DFT results

| Crystal | Symmetry | Functional | Result |
|---|---|---|---|
| tetragonal LaNiCuAl2 | P4/nmm | DFT-r2SCAN | plasma frequency ω_p 4.30 eV; √⟨v_F²⟩ 3.95 ×10⁵ m/s; λ × ρ_0 11.3 ×10⁻¹⁶ Ω m²; lowest plasma frequency ω_p 3.01 eV; maximum Drude plasma frequency 4.81 eV; electrical resistivity times electron mean free path (ρ·λ) for transport along the best axis 8.77 ×10⁻¹⁶ Ω m² |
| CsEuBrCl2 | P4/mbm | r2SCAN+rVV10 | on-site magnetic moment m_Eu 6.85 Bohr magnetons |
| monoclinic La2GdB10O19 | C2 | DFT-r2SCAN | distance to the convex hull 42 meV per atom; atomisation energy per atom 6.88 eV/atom; density ρ 4.27 g cm⁻³ |
| orthorhombic La2InTe | Pmmm | r2SCAN+rVV10 | computed band gap 0.00 eV |
| La2Pd6P | R-3m | DFT-r2SCAN | mean atomic volume 18.5 A^3/atom |
| rhombohedral ZnCr(BO3)2 | R-3 | r2SCAN+U | Curie point T_c 83 K; mean-field critical temperature 104 K; asymptotic Curie temperature 104 K; spin wave (SW) bandwidth W_SW 36 meV; spin-wave stiffness constant D 117 meV Å²; exchange stiffness constant 1.1 pJ/m |
| orthorhombic SrMgIr | Pnma | DFT-r2SCAN | Mg NQCC (absolute value) 1.34 MHz; highest NQR transition frequency for Mg 0.368 MHz |
| M'-EuTaO4 | - | r2SCAN shifted to the HSE06 gap | absorption threshold for vertical transitions at α = 1 μm⁻¹ 3.54 eV; computed E_onset − E_g 0.04 eV; absorption threshold for vertical transitions at α = 10 μm⁻¹ 3.65 eV; direct absorption coefficient at 589 nm 0.00 per μm; ideal solar conversion efficiency of a 0.5 micron thick PV cell without phonon-assisted absorption 1.1 % |
| Rb2SmHoSe4 | P2/m | r2SCAN+rVV10 | VB1–VB2 splitting 0.00 eV |
| Mn5PdPt4 | Pmmm | DFT-r2SCAN | magnetization M 0.00 Bohr magnetons per atom |
| RbCu2AuS2 | C2/m | r2SCAN+rVV10 | S 3p orbital occupancy per atom 4.9; occupied S 3p band centre relative to the VBM -3.66 eV |
| monoclinic HgNiCl5 | C2/c | r2SCAN+U+rVV10 | closest Ni–Cl contact distance 2.21 angstrom; closest Hg–Cl contact distance 2.51 angstrom |